DFT results

With r²SCAN+rVV10//rev-vdW-DF2, we obtain for the reaction O3* → O2* + O* on Ru(0001) precovered with 2.9 PF3 per nm² (1.02 nm² cell) (remark: the same calculation in rev-vdW-DF2 missed its lab check on clean surfaces' barriers; an adsorbed state may be short-lived; no saddle was found on the path) a maximum energy along the proposed path relative to the separately adsorbed products of 7.00 eV.
With r²SCAN+rVV10, we obtain for gold (111) surface, bare before adsorption, with 13.7 × 10¹⁴ F atoms/cm² adsorbed (A = 0.87 nm² per surface cell) (remark: a rebuilt layer, which a real surface needn't reach; from a provisional projection) a baseline mean ICOHP per surviving Au–Au back bond, prior to modification, surface Au that goes on to bond 1 added F of -0.67 eV and a mean ICOHP per intact Au–Au back bond in the modified surface, surface Au carrying 1 added F of -0.68 eV.
With DFT-r2SCAN, we obtain for an O atom (bonded to 3 In and 1 Ga; 2.58 Å from the defect) at an O vacancy (charge 0; the missing O was bonded to 1 In and 2 Ga; nearest metals Ga at 1.5 Å, In at 1.9 Å, Ga at 2.4 Å, In at 3.2 Å and Ga at 3.6 Å) in amorphous indium-gallium oxide (1:2 In:Ga) (remark: not checked against measurements; a learned potential made the glass; with the core hole its sign may differ) an initial-state ΔBE(O 1s) vs. the O mean in the defect-free film of 0.09 eV and a change in the atom's initial-state O 1s binding energy on introducing the defect of 0.06 eV.
Calculations on a fluorine–vacancy defect pair (FO–VHf) in HfSiO₄ (I4₁/amd) (charge 0, spin 1/2, about C1 symmetry, nucleus: O with 1 Si at 1.61 Å and 2 Hf at 2.13 to 2.27 Å, 2.73 Å from the atom with the most spin) with DFT-HSE06 (remark: this charge is never the stable one) yield a smallest-magnitude principal value of the ¹⁷O hyperfine tensor of 2.92 MHz, an intermediate-magnitude principal value of the ¹⁷O hyperfine tensor of 3.11 MHz, a largest-magnitude principal value of the ¹⁷O hyperfine tensor of -11.0 MHz and a core correction A1c to the ¹⁷O Fermi-contact hyperfine coupling of 3.62 MHz.